First-principles data

The recoil ejection of HfF2 from the surface of hydroxylated m-HfO₂ (-111) with 2.3/nm² terminal OH and 2.3/nm² bridging OH, subsequently modified by replacing OH with F (3.1/nm²) (HfF₂ (bridging ligands included) given a 17.37 eV kick normal to and out of the surface, 5 Hf-O and 1 F-Hf bonds to the surface, Hf lying 1.85 Å below the top atom, 1.31 nm² lateral cell, 0 K, one MD run, desorbing fragment = kicked atoms with retained ligands, minus any fragments that broke loose) was studied in r2SCAN molecular dynamics (remark: may be off, as the trajectory didn't conserve energy well), where its perpendicular kinetic energy of the ejecting fragment, t = 155.8 fs equals 1.49 eV, its perpendicular kinetic energy of the ejecting fragment, t = 205.3 fs equals 0.88 eV and its perpendicular kinetic energy of the ejecting fragment, t = 263.8 fs equals 0.71 eV.